DFT results

Task: estimate the r2SCAN result for η-Ti₃NiAl₂N(100) surface (outermost layer Ti, subsurface 2 Al and, on the other side, outermost layer 4 Ti, subsurface Ti).
Answer: mean surface energy γ 2.55 J/m2 and half the trace of the mean surface stress tensor (tensile positive) 0.9 N/m

Q: What does r2SCAN give for Y₃HfRh₄(100) surface (P4/mmm) (outermost layer 4 Rh, subsurface Y₃Hf and, on the other side, outermost layer Y₃Hf, subsurface 4 Rh)?
A: The mean surface energy γ is 2.03 J/m2 and the half the trace of the mean surface stress tensor (tensile positive) is -0.4 N/m.

Q: What does r2SCAN give for CaCu₂Al₅(100) surface (Immm) (outermost layer CaCu₂Al₅, subsurface CaCu₂Al₅)?
A: The displacement of surface calcium atoms away from the middle of the slab is -0.07 Å, the displacement of surface copper atoms away from the middle of the slab is -0.06 Å and the displacement of surface aluminum atoms away from the middle of the slab is 0.01 Å.

Task: estimate the r2SCAN result for a pair made of F in an interstitial position and H in an interstitial position in wurtzite gallium nitride (remark: F_i–H_i can rearrange into a lower defect).
Answer: (0/+) level relative to the valence band maximum -0.41 eV